DFT results

We ran DFT-r2SCAN on interstitial P in cubic indium phosphide (F-43m) (defect charge +1, Cs point symmetry) and found that its average P–P bond length over 2 bonds to the defect P in a 64-site supercell with one k-point is 2.225 Å and its total spin moment m_spin is 0 μ_B.